First-principles data

MoNiSi₂ in Pmn2₁, #31
functional: PBE
density: 6.819 g/cm³
mean distance to the nearest neighbour: 2.384 Å
lattice constant a: 4.162 Å
lattice constant b: 5.186 Å
lattice constant c: 4.757 Å
mean distance from the Mo site to its 11 nearest neighbours: 2.680 Å